Compound, System, Method, Remark, Standard deviation over atoms of the initial-state O 1s shift [eV], Lowest initial-state O 1s binding-energy shift (relative to their mean) [eV], Highest initial-state O 1s binding-energy shift (relative to their mean) [eV]
non-crystalline In–Ga–Zn oxide with [In]:[Ga]:[Zn] = 3:2:1, "102 O atoms, pristine, quenched model 3", DFT (r2SCAN), not checked against measurements; a learned potential made the glass, 0.31, -0.72, 0.74